formula, space group, case, functional, remark, result
"AlN (wurtzite), Mg content 6.25% and Mo content 2.08% of cation sites", -, "unstressed, one Al44Mg3MoN48 SQS, +P to −P along the lowest unconstrained path located, 48 f.u. switched", DFT (PBEsol), not checked against measurements, polarization switching barrier 74.7 meV per formula unit
otherwise pristine 2×1-reconstructed silicon (001) surface, -, "band of the antisymmetric Si-H stretch of SiH2 bonded to two Ge (one mode per cell) at the reacting site before the step SiH2* → SiH* + H* (bridging neighbouring atoms of two dimers in one row (Ge and Ge)), lateral cell size 2.4 nm²", rev-vdW-DF2, -, ω_harm 2109 cm⁻¹
amorphous In-Ga-Zn oxide (In:Ga:Zn = 2:1:3), -, "O atom (bonded to 1 In, 1 Ga and 2 Zn; 3.02 Å from the defect) at an O vacancy holding one H (charge -1; as H on metal; the missing O was bonded to 1 In and 3 Zn; nearest metals Zn at 2.0 Å, Zn at 2.2 Å, In at 2.2 Å, Zn at 2.4 Å and Zn at 3.2 Å)", DFT (r2SCAN), "such values missed their lab check; a learned potential made the glass; it may ionize in a larger cell; metals trap two of the electrons, and in HSE06 such forms are almost never as stable as charge +1; the sign means little, as η is near 1", ¹⁷O quadrupolar coupling constant C_Q -1.98 MHz; electric field gradient asymmetry parameter 0.94
bare surface of amorphous InGaZnO4, -, "reaction Si2Cl6 → SiCl3* + SiCl3* (dissociative adsorption; SiCl3 = trichlorosilyl), periodic cell with a 1.16 nm² cross section", transition-state theory on r2SCAN+rVV10, this method missed its lab check on barriers; a barrierless path may exist; one patch of a glass that a learned potential made, log10 of the first-order rate constant in s⁻¹ for barrier crossing from the adsorbed state at 100 °C 11.5; log10 of the first-order rate constant in s⁻¹ for barrier crossing from the adsorbed state at 200 °C 11.8; log10 of the first-order rate constant in s⁻¹ for barrier crossing from the adsorbed state at 300 °C 12.0; log10 of the first-order rate constant in s⁻¹ for barrier crossing from the adsorbed state at 400 °C 12.2
surface reaction CH3CHCH2N(CH3)CH3* → CH3N(CH3)CH2CHCH2* + H* over θ-CuAl2(101) (Al/Cu termination), -, -, harmonic transition-state theory on optB88-vdW//rev-vdW-DF2, the same calculation in rev-vdW-DF2 missed its lab check on barriers, "log10 of the rate constant of the forward reaction in s⁻¹ at 200 °C -1.8; log10 of the rate constant of the forward reaction in s⁻¹ at 300 °C 0.8; log10 of the rate constant of the forward reaction in s⁻¹ at 400 °C 2.6; log10 of the reverse rate constant in s⁻¹ at 300 °C, per site at unit coverages 2.6"
Hf(NH)Br3* → Hf(HBr)NBr2* on Hf/N-terminated HfN(100), -, -, harmonic transition-state theory on rev-vdW-DF2, this method missed its lab check on barriers, log10 of the rate constant of the forward reaction in s⁻¹ at 200 °C -20.0; log10 of the rate constant of the forward reaction in s⁻¹ at 300 °C -14.1; log10 of the rate constant of the forward reaction in s⁻¹ at 400 °C -9.9; log10(k_rev/s⁻¹) at 300 °C 11.6
"Si0.5Ge0.5(100), with OH on each dimer's Si and H on its Ge, on alternate sides of the row", -, "surface O atom (bonded to H and Si, and to Hf of the adsorbate; donating an H bond to O; 0.2 Å above the adsorbate-free surface's top heavy atom) beside intact adsorbed Hf(NMe2)4, coverage 0.82 per nm²", r2SCAN+rVV10, "one random arrangement of the alloy; at best metastable, as a reacted form is lower", O-H bond distance 0.97 angstrom; O-Si bond distance 1.86 angstrom; d(O–Hf_ads) 2.19 angstrom; H-bond distance between its own H and the accepting O atom 2.17 angstrom
reaction Ru(C6H6)* → Ru(cyclo[CCHCHCHCHCH])* + H* on Al/Ru-terminated RuAl(110), -, -, harmonic transition-state theory on rev-vdW-DF2, this method missed its lab check on barriers, log10 of the rate constant of the forward reaction in s⁻¹ at 200 °C 5.2; log10 of the rate constant of the forward reaction in s⁻¹ at 300 °C 6.5; log10 of the rate constant of the forward reaction in s⁻¹ at 400 °C 7.4
"(Ca, Mo)-codoped t-ZrO2 (P42/nmc) with dopants on 6.25% and 6.25% of cation sites, respectively", -, "σ = 0, single SQS configuration, Zr28Ca2Mo2O64", hybrid DFT (HSE06), "not checked against measurements; the tetragonal cell is distorted, and is tetragonal only on average", mean high-frequency relative permittivity 4.70
CH3CH2I(ads) → CH3CHI(ads) + H(ads) on Mo(110) at a PF3 precoverage of 3.6 nm⁻², -, simulation cell of 1.12 nm² in the surface plane, RPBE//rev-vdW-DF2, "the path may rise further; only an estimate, as no saddle converged; further bonds break past the saddle; the top lies below the separated reactants or products", activation energy from the adsorbed reactant 1.02 eV; E_TS − E(separately adsorbed products) -0.52 eV
"AlN (wurtzite), Zn content 8.33% and Sn content 8.33% of cation sites", -, "unstressed, one Al40Zn4Sn4N48 SQS, +P to −P along the lowest unconstrained path located, 48 f.u. switched", DFT (LDA), not checked against measurements, polarization switching barrier 94.4 meV per formula unit
Q³ α-cristobalite SiO2(101) surface (4.9 SiOH nm⁻²), -, "band of the Si-O stretch of OH bonded to Si (mixed with the motion of the slab's own bonds; the lower in wavenumber of 2 such; 2 modes per cell) at the reacting site after the step O-H* + Si(nPr)(OMe)3 → O-Si(nPr)(OMe)2* + MeOH, lateral cell size 1.6 nm²", DFT (PBEsol), "not checked against measurements; the product may have lower forms; rough, from few k-points", sum of the two in-plane components of the infrared intensity per cell 120 km/mol
the reaction NH3* + F* → NH2* + HF* on Rh(100), -, -, rev-vdW-DF2, not checked against measurements, reaction energy for separately adsorbed reactants and products 0.28 eV
organosilicate glass (SiCOH) with one methyl group to three Si (modelled as Si30C10O55H30), -, "reaction Si-O + HBr → Si-Br + H-O of one molecule with one Si-O bond, at one 1.61 Å bond picked as typical, with the attacked Si bonded to 4 O, and the leaving O to 2 Si at an angle of 138° to the bond", rev-vdW-DF2 on r2SCAN+rVV10 geometries, "barely checked against measurements; the glass is a bond-switching model; probably about 0.2 eV too low, to judge by coupled cluster on molecules", transition state energy E_TS (referenced to the free gas and pristine glass) 1.54 eV; reaction barrier measured from the molecule's most stable state beside the bond 2.01 eV
m-zirconium oxide, -, "nearest-neighbor Ti_Zr–Mg_Zr pair, charge -1, spin 1/2, about C1 symmetry, nucleus: O with 3 Zr at 2.06 to 2.22 Å, 2.62 Å from the atom with the most spin", hybrid DFT (HSE06), "this charge is never the stable one; the sign means little, as η is near 1", C_Q(¹⁷O) -1.44 MHz; asymmetry parameter η 0.90
"HfO2 with the monoclinic P21/c structure, In acceptors on 6.25% of the cation sublattice, O-site vacancies (1.56%) providing charge compensation", -, "ε_xx = ε_yy = 0% referred to the polar phase's (001) plane, this phase's own lowest-energy orientation, one SQS realization, Hf30In2O63", DFT (r2SCAN), not checked against measurements, ΔE vs. polar Pca21 film -50.6 meV per formula unit
a-Al2O3/a-Si3N4 interface with a nearby nitrogen vacancy, -, "z = 1.8 Å into a-Si3N4 (z = 0 at interface 2), bonding neighbors: 3 Si", hybrid DFT (HSE06), one site in one model, total spin magnetisation in charge state -1 0.00 μ_B; shortest Si-Si distance across the vacancy in charge state -1 2.26 angstrom
amorphous In-Ga-Zn-O (In:Ga:Zn = 2:3:1), -, "In atom (bonded to 6 O; 2.51 Å from the defect) at an O vacancy (charge 0; the missing O was bonded to 3 In; nearest metals In at 1.8 Å, In at 2.0 Å, In at 2.5 Å, Zn at 3.4 Å and Ga at 3.5 Å)", LAK on r2SCAN geometries, "such values missed their lab check, which had only other elements; a learned potential made the glass", ¹¹⁵In nuclear quadrupole coupling constant (C_Q) 208 MHz
Re_4 cluster supported on a MoSe2 monolayer, -, unreacted adsorbed state, HSE06+D3(BJ)//r2SCAN+rVV10, the same calculation in r2SCAN+rVV10 missed its lab check; rests on an intact structure that is metastable against reacting with the surface, "heaped or upright form energy, taken relative to the flat-lying form -0.41 eV"
amorphous ZrO2 on amorphous SiO2, -, O atom (bonded to 3 Zr at 2.03 to 2.22 Å; 1.6 Å from the defect's centre; 1.9 Å into the amorphous ZrO2 from the interface) at an O vacancy (charge +2; 2.8 Å into the amorphous ZrO2 from the interface) in a stack, PBEsol ΔSCF on HSE06 geometries, atoms' shifts narrowly missed their lab check; one small model of the interface; includes a wider rearrangement of the stack; atoms move off their sites, "O 1s BE shift (reference: mean peak position inside the amorphous ZrO2, defect absent) 0.44 eV; initial-state contribution to the O 1s core-level shift relative to the mean line position inside defect-free amorphous ZrO2 0.43 eV; O 1s CLS, screening part (ref. mean line inside defect-free a-ZrO2) 0.01 eV"
SnS2-supported SnSSe layer (Se-Sn-S bottom to top) in AbC BcA registry, -, "site order bottom to top, uppercase = anion, coherently strained layers", optB86b-vdW, not checked against measurements, VBM energy with the top-side vacuum level set to zero -6.336 eV; CBM vs. vacuum (top surface) -5.875 eV
amorphous GaZnO_x (Ga/Zn = 2/1), -, "O atom (of a hydroxyl; neighbours Ga at 1.92 Å (which has 4 O), Zn at 2.01 Å (4 O), Zn at 2.18 Å (4 O); H at 0.985 Å; 0.98 Å from the defect) at interstitial H (charge +1; as a hydroxyl; nearest metals Ga at 2.4 Å, Zn at 2.5 Å, Ga at 2.7 Å, Ga at 2.8 Å and Zn at 2.8 Å), 1 eV broadening, energies calibrated against the measured ZnO peak", r2SCAN with a full core hole, not checked against measurements; a learned potential made the glass, σ_abs at the only O K-edge peak 1.72 Mb
beta-Ga2O3, C2/m, "Pd on Ga's site, charge -1, spin 1, on the Ga site with 6 O at a mean 2.00 Å, about Cs symmetry, nucleus: Ga with 4 O at 1.84 Å, 3.29 Å from the atom with the most spin", hybrid DFT (HSE06), the isotropic part lacks core polarization, A_iso(⁶⁹Ga) -4.21 MHz; Ga-69 dipolar hyperfine constant A_dip (A∥ = A_iso + 2A_dip) -0.31 MHz
amorphous In-Ga-Zn-O (In:Ga:Zn = 5:1:6), -, "O atom (neighbours Zn at 1.90 Å (which has 3 O), Zn at 2.00 Å (4 O), In at 2.05 Å (4 O); 2.77 Å from the defect) at an O vacancy with one H 2.7 Å away (charge 0; as H on metal; the missing O was bonded to 1 In and 3 Zn; the metals nearest to the vacant site are Zn at 1.9 Å, Zn at 2.0 Å, In at 2.2 Å, Zn at 2.2 Å and Zn at 3.1 Å)", HSE06 on r2SCAN geometries, not checked against measurements; a learned potential made the glass; it may ionize in a larger cell; this form is never the stable one in HSE06, ¹⁷O Fermi contact term -63.8 MHz; principal value of A(¹⁷O) with the smallest magnitude -59.6 MHz; ¹⁷O hyperfine coupling A_yy (intermediate-magnitude principal value) -60.4 MHz; ¹⁷O hyperfine principal value (largest in magnitude) -71.6 MHz